DFT results

SnZnO2 (Pm, monoclinic), neutral Zn self-interstitial, simulation box of 32 atoms by r²SCAN → theoretical widest gap near the Fermi level 0.754 eV, theoretical gap between filled and empty levels 0.754 eV
YPd2Si (P63/mmc, hexagonal), (10-10) slab, 11.0 Å slab by SCAN+rVV10 (remark: doubtful: it includes the strain energy of another functional's geometry) → surface energy 2.0 J/m²